r2SCAN+rVV10 predicts that the reaction benzaldehyde → C7H6O* (in which its C bonds to the surface's N) on pristine TiN(100) (1.16 nm² cell) has a newly formed C-N bond length in the product of 1.52 Å.